First-principles data

1. β-Si3N4(0001) with 6.0 NH2 and 6.0 NH per nm², etch step (*N)2(*NH)Si(CH3) + HF(g) + H2O(g) → (*N)2SiF(CH3)···*NH2 + H2O(g) (HF adding across the Si-N back bond (to *NH), with H2O as the proton's relay), 1.50 nm² cell: r2SCAN+rVV10 length of the new Si-F bond in the product 1.81 Å, length of the new N-H bond in the product 1.04 Å
2. H/Si(100)-(2×1) with H-Si-Si-H dimers, etch step (*Si)2(*SiH)Si• + ClF3(g) → (*Si)2(*SiH)SiF + ClF2(g) (the dangling bond taking F from ClF3), periodic slab with a lateral area of 1.18 nm²: r2SCAN+rVV10 (remark: a structure isn't fully relaxed) length of the new Si-F bond in the product 1.62 Å